PET-OMat-S (machine-learned potential) gives rhombohedral Fe2LuLaO6 in R32 a highest zone-center phonon frequency of the computed cell of 665.3 cm-1.
PET-OMAD-S+D3(BJ) (machine-learned potential) gives tetragonal Al2LiNaSe4 in I-4 (remark: doubtful: it relaxed to a cell whose proportions differ from the given one's by over 8%) a c11 of 70.33 GPa, a c12 of 29.55 GPa, a c13 of 32.39 GPa, a c33 of 25.66 GPa and a c44 of 17.93 GPa.
PBEsol gives tetragonal AlRhMo in I4mm a V/N of 14.0 Å³/atom.
r²SCAN+D3(BJ) gives orthorhombic ZrSrSi2O7 in Cmcm (remark: doubtful) a m_e* of 1.76 mₑ.
HISS gives orthorhombic Ir3Ru3MoW in Amm2 an electronic DOS in a window of about ±0.2 eV centered on the Fermi energy of 0.287 states/eV per atom.
HSE06 gives Ta8Ge3C in P422 a calculated electronic band gap of 0.00 eV.
PBEsol predicts that rhombohedral Sn2AlCuO6 in R3 (under an applied pressure of 8 GPa) (remark: without LO-TO splitting) has a highest optical phonon frequency at Γ of 685 cm-1.
MACE-MPA-0 (machine-learned potential) predicts that Sn4PbSe5 in I4/m (at 2 GPa) (remark: without LO-TO splitting) has a highest optical phonon frequency at Γ of 140 cm-1.
HSE06 predicts that MgZn3Se4 in P-43m has a c44 of 34.69 GPa, a Hill-averaged Poisson ratio of 0.314, a v_L (polycrystal) of 4.455 km/s, a shear sound speed (polycrystalline) of 2.319 km/s and a Debye characteristic temperature from elastic data of 268.3 K.
PBEsol gives trigonal Ru9MoNb2 in P-3m1 a V/N of 14.1 Å³/atom.
PBEsol+D3(BJ) predicts that tetragonal ordered CdSe0.125Te0.875 in P-4m2 has an E_f of -0.28 eV per atom.
r²SCAN+D3(BJ)-ATM predicts that orthorhombic ZnY2Si2 in Immm has a calculated electronic band gap of 0.00 eV.